Calculated properties

r2SCAN+U run on Co₃O₁₆P₄V (Pm) finished: conduction-band effective mass = 9.60 m₀
r2SCAN+rVV10 run on HK₂NaTe (P4/mmm) finished: conduction-band effective mass = 0.44 m₀
r2SCAN+U run on BaFe₄O₁₁Ti₂ (C2/c) finished: conduction-band effective mass = 3.30 m₀
r2SCAN meta-GGA run on Ba₂MoN₄Zn (Pmmn) finished: conduction-band effective mass = 0.76 m₀
r2SCAN+U run on Li₆O₇V₂ (P-1) finished: conduction-band effective mass = 5.60 m₀
r2SCAN+U run on F₆Hg₃MoSe₂ (P-1) finished: conduction-band effective mass = 0.68 m₀
r2SCAN meta-GGA run on sodium hexafluorobismuthate (R-3) finished: conduction-band effective mass = 1.40 m₀
r2SCAN+rVV10 run on Rb4Ag2BiAs (Amm2) finished: conduction-band effective mass = 0.27 m₀
r2SCAN meta-GGA run on Ce₂N₆Sr₃Th (C2/m) finished: conduction-band effective mass = 11.00 m₀
r2SCAN meta-GGA run on Au₂CuF₆ (C2/c) finished: conduction-band effective mass = 5.40 m₀
r2SCAN meta-GGA run on AgBiF₅Rb (C2/c) finished: conduction-band effective mass = 0.99 m₀
r2SCAN+rVV10 run on RbYCuBr5 (C2/c) finished: conduction-band effective mass = 0.92 m₀
r2SCAN meta-GGA run on Ag4MnSb2S6 (P21/c) finished: conduction-band effective mass = 0.61 m₀
r2SCAN+U+rVV10 run on Cl₁₀CoW₂ (Cc) finished: conduction-band effective mass = 3.00 m₀
r2SCAN meta-GGA run on As₄Ca₃Ga₂ (C2/c) finished: conduction-band effective mass = 0.48 m₀
r2SCAN+rVV10 run on RhPBr2 (P3m1) finished: conduction-band effective mass = 0.52 m₀